Calculated properties

Calculations on CaPt2In7 (space group I4/mmm) with r2SCAN meta-GGA yield a worst-axis ρ_0λ of 17.4 ×10⁻¹⁶ Ω m².
With r2SCAN+U, we obtain for CaCrNpO6 (space group P-31c) an average Bader charge of Ca of 1.67 e, an average Bader charge of Cr of 1.88 e, an average Bader charge of Np of 2.91 e and an average Bader charge of O of -1.08 e.
With r2SCAN + spin-orbit coupling, we obtain for C12H12N2O6 (space group P-1) a spin splitting ΔE_VB of 0.00 meV, a coefficient α of the SOC-induced valence-band spin splitting of 0.00 eV Å, a conduction-electron spin splitting of 0.00 meV and a coefficient α of the linear-in-k spin splitting in the conduction band of 0.00 eV Å.
Calculations on Fr3Ca2I2Br5 (space group I4/mmm) with r2SCAN+rVV10 yield an average Bader charge of Fr of 0.85 e, an average Bader charge of Ca of 1.55 e, an average Bader charge of I of -0.80 e and an average Bader charge of Br of -0.81 e.
With r2SCAN+rVV10, we obtain for Li3YTe3 (space group R-3) an electron mass m* in the basal (ab) plane of 0.85 m0 and a m_e* along c of 2.5 m0.
With r2SCAN meta-GGA, we obtain for La2RhIn3 (space group Pmm2) an average Bader charge of La of 1.42 e, an average Bader charge of Rh of -1.25 e and an average Bader charge of In of -0.53 e.
Calculations on CoCr2Ti3(PO4)6 (space group P1) with r2SCAN+U yield a m_e* at 20° from [1−11] of 14 m0 and a m_e* at 26° from [011] of 42 m0.
Calculations on Li3La2PuSe6 (space group C2/m) with r2SCAN+rVV10 yield a volume of 25.1 Å3/atom.
Calculations on LiFePO4 (space group Pnma) with r2SCAN+U yield a mean Li Bader volume of 3.1 Å3, a mean Fe Bader volume of 10.1 Å3, a mean P Bader volume of 2.8 Å3 and a mean O Bader volume of 14.2 Å3.
Calculations on K5LiBr6 (space group C2/m) with r2SCAN+rVV10 yield a hull distance of 34 meV per atom, a crystal binding energy relative to isolated atoms of 3.17 eV/atom and a density of 2.91 g/cm^3.
With r2SCAN+U, we obtain for Sr8Mg3FeMo4O24 (space group C2/m) a formation energy of -2.79 eV/atom.
With r2SCAN+U, we obtain for Li3V5O8 (space group C2/m) a magnetization M of 0.12 μ_B/atom.